Task: estimate the HISS result for the N interstitial in 4H-silicon carbide in P63mc (net spin 0 μB at charge +1 and 1 μB at charge 0) (remark: from an extrapolated curve; such barriers missed their lab check, and real ones can be far lower).
Answer: height of the crossing point above the initial-state minimum in the configuration coordinate diagram, electron capture at q = +1 1.99 eV

Task: estimate the DFT-r2SCAN result for a Ga atom (with a share of the trapped electrons; neighbours O at 1.84, 1.91 and 1.95 Å; nearest metal Ga at 2.46 Å; 3.04 Å from the defect) at interstitial H (charge -1; as a hydroxyl; nearest metals Zn at 2.6 Å, In at 2.6 Å, In at 2.7 Å, Ga at 3.0 Å and In at 3.4 Å) in melt-quenched amorphous InGaZnO4 (quench rate 270 K/ps) (remark: not checked against measurements; a learned potential made the glass; metals trap two of the electrons, and in HSE06 such forms are almost never as stable as charge +1; without the cell's charged background, about 0.2 eV higher per unit of positive charge; with the core hole its sign may differ).
Answer: Ga 1s BE shift (initial state only) vs. mean Ga BE of the defect-free film 0.14 eV and initial-state Ga 1s core-level binding energy shift relative to the same atom in the defect-free structure 0.14 eV

Task: estimate the transition-state theory on r2SCAN+rVV10 result for the reaction [C4H7O]* + Mo(cht)(CO)3 → [C4H7O]Mo(cht)(CO)2* + CO (Mo(cht)(CO)3 = tricarbonyl(cycloheptatriene)molybdenum) at a full inhibitor layer of butanal (bound by butanal → C4H7O* + ½ H2; 5.9 per nm²), less one molecule per cell, on bare Mo(110) (1.54 nm² cell, gas at 10 Pa) (remark: not checked against measurements; a spectator ligand has slipped on or left its metal; an unconfirmed saddle; with estimated vibrations).
Answer: log10(r_net / s⁻¹) per site at 150 °C, competing reactions neglected -26.8, log10(r_net / s⁻¹) per site at 250 °C, competing reactions neglected -22.5 and log10(r_net / s⁻¹) per site at 350 °C, competing reactions neglected -19.6

Q: What does DFT-r2SCAN give for a substitutional Se impurity at the O site in bixbyite indium(III) oxide (charge +2, atom: In with 4 O at 2.06 to 2.14 Å and 1 Se at 2.45 Å, 2.4 Å from the defect)?
A: The ground-state partial charge on indium from Bader analysis is 1.75 e and the In Bader charge variation ΔQ with respect to the perfect lattice is -0.18 e.

Q: What does r2SCAN-D4//ωB97X-D3(BJ) give for the gas-phase dissociative electron attachment e⁻ + Ir(OH) → Ir + OH⁻ (remark: not checked against measurements)?
A: The minimum energy thermochemically required for the reaction at 0 K is 1.88 eV.

Task: estimate the r2SCAN on r2SCAN+rVV10 geometries result for a surface O atom (bonded to Si, and to Si of the adsorbate; 0.4 Å below the adsorbate-free surface's top heavy atom) beside the adsorbed product of the step O-H* + Si(nPr)(OMe)3 → O-Si(nPr)(OMe)2* + MeOH on OH-terminated α-cristobalite SiO2(101) bearing 4.9 single Si–OH groups per square nanometer (coverage 0.61 per nm²) (remark: the product may have lower forms).
Answer: Bader effective charge of oxygen in the ground state -1.63 e and QTAIM charge of O in the presence of the core hole, including the hole's charge -0.91 e

Task: estimate the transition-state theory on rev-vdW-DF2//r2SCAN+rVV10 (no better than guessing on published processes) result for the initial uptake of HfCl4 after the inhibitor thiophene (100 Pa; a full layer wherever it stays) on bare W(110) against amorphous Si3N4 having 4.3 NH2 and 4.3 NH sites per nm² (precursor at 10 Pa) (remark: this method missed its lab check on sticking probabilities; first steps on ideal surfaces, not a film's selectivity; one patch of a glass that a learned potential made; the limits are for a further step that takes 1 s or no time; the slab has a lower form; this approach missed its lab check on selectivity; uptake on Si3N4 may be too high; uptake on W(110) is rough).
Answer: log10 uptake-rate ratio, W(110) over Si3N4, at 150 °C (lower bound) -13.4, log10 uptake-rate ratio, W(110) over Si3N4, at 250 °C (lower bound) -14.2, log10 uptake-rate ratio, W(110) over Si3N4, at 350 °C (lower bound) -14.8, upper bound on log10 of the uptake-rate ratio, W(110) to Si3N4, at 150 °C -0.6, upper bound on log10 of the uptake-rate ratio, W(110) to Si3N4, at 250 °C -1.2 and upper bound on log10 of the uptake-rate ratio, W(110) to Si3N4, at 350 °C -1.7

Q: What does PBEsol on HSE06 geometries give for substitutional Pt in diamond cubic silicon in Fd-3m (charge -1, spin 1/2, about C1 symmetry, nucleus: Si with 1 Pt at 2.34 Å and 3 Si at 2.34 to 2.38 Å, 2.34 Å from the atom with the most spin) (remark: not the lowest state that a search found; the ground state is unsure)?
A: The integrated spin magnetization in the atom's Voronoi volume is 0.113 electrons.

Q: What does transition-state theory on r2SCAN+rVV10 give for the reaction O-H* + HfCl4 → O-HfCl3* + HCl at a full inhibitor layer of 3-hexyne (bound by hexyne + H* → C6H11*; 2.7 per nm²) on amorphous MoO3 slab with a surface OH density of 4.1 per nm², modeling the native oxide on molybdenum (1.46 nm² cell, gas at 10 Pa) (remark: not checked against measurements; from a constrained structure, not a true saddle; one patch of a glass that a learned potential made; the products lie above the transition state; with estimated vibrations)?
A: The log10(r_net / s⁻¹) per site at 150 °C, competing reactions neglected is -3.5, the log10(r_net / s⁻¹) per site at 250 °C, competing reactions neglected is -2.3 and the log10(r_net / s⁻¹) per site at 350 °C, competing reactions neglected is -1.5.

Task: estimate the RPBE on rescaled r2SCAN geometries result for a free-standing wire, 0.62 nm across and running along [100], of iridium monosilicide in Pnma (12 atoms per repeat, as Ir6Si6) (remark: this method missed its lab check on elements' work functions).
Answer: Φ 4.76 eV

Task: estimate the PBEsol ΔSCF on r2SCAN+rVV10 geometries result for an N atom (in C6H18HfN3O3; bonded to 2 C and Hf, and to Hf of the surface; one of 2 alike) of the adsorbed product of the step O-Hf(NMe2)3* + O3 → O-Hf(NMe2)2(NMeCH2-OOOH)* (earlier: Hf(NMe2)4 binds at O-H and loses NMe2 as HNMe2) on hydroxylated monoclinic HfO2(-111), with 2.3 terminal OH and 2.3 bridging OH per nm² (coverage 0.76 per nm²) (remark: not checked against measurements; the product may have lower forms).
Answer: N 1s binding energy minus that of N bonded to 2 C and one Hf in Hf(NMe2)4 gas 0.09 eV

Task: estimate the rev-vdW-DF2 result for the dissociation of adsorbed CHNH2 into adsorbed CHNH and H on Ru(10-15) (remark: not checked against measurements).
Answer: reaction energy E_rxn, non-interacting separate adsorbates -0.69 eV

Task: estimate the HSE06 + one-dimensional multiphonon theory result for the H-Ca pair (H_i–Ca_Ga) in wurtzite gallium nitride in P63mc (net spin 1 μB at charge +1 and 0 μB at charge 0) (remark: from an extrapolated curve; such values missed their lab check badly, and real capture can be far faster).
Answer: σ_p(T = 300 K) for direct multiphonon capture of a hole at a defect of charge 0 2.1e-16 cm², σ_p(T = 150 K) for direct multiphonon capture of a hole at a defect of charge 0 3.2e-17 cm², σ_p(T = 450 K) for direct multiphonon capture of a hole at a defect of charge 0 4.6e-16 cm², C_p (300 K, direct multiphonon capture, defect charge q = 0 before capture) 2.1e-09 cm³/s and apparent activation energy E_σ for hole capture at charge 0, from the cross-section near 300 K 0.06 eV

Task: estimate the r2SCAN-D4/SMD//B3LYP-D4 result for Si–O bond cleavage in Si(OSiH3)(OH)2-OSiH3 (a cluster model of SiO2) by HF together with H3O⁺ in aqueous solution (3 further explicit waters, etchant at 1 mol/L, its parts already together, an alternative to the lowest path found, associative path) (remark: this method missed its lab check).
Answer: Gibbs free energy barrier at 25 °C (largest rise from the reactants or any preceding minimum) 66.1 kJ mol⁻¹

Q: What does DFT-r2SCAN give for an O atom (bonded to 4 Zn; 3.80 Å from the defect) at interstitial H (charge -1; as H on metal; nearest metals Zn at 1.7 Å, Zn at 1.7 Å, Ga at 2.6 Å, Zn at 2.7 Å and Ga at 3.0 Å) in amorphous In-Ga-Zn oxide (In:Ga:Zn = 1:3:6) (remark: such values missed their lab check; a learned potential made the glass; usually not the lowest form at this charge)?
A: The oxygen-17 quadrupolar coupling C_Q is 3.13 MHz and the η_Q is 0.75.

Q: What does DLPNO-CCSD(T)/CBS//B3LYP-D4 plus ωB97M-V/SMD solvation with no outer waters give for the conversion of [Sb(OH)3] to [Sb(NH2OH)(OH)3] by uptake of one NH2OH molecule in water (ligand, in any protonation state: hydroxylamine) (remark: not checked against measurements, and ωB97M-V/SMD's mean absolute error on binding constants is 8.1 log units)?
A: The decadic logarithm of K_eq at 25 °C is -4.1.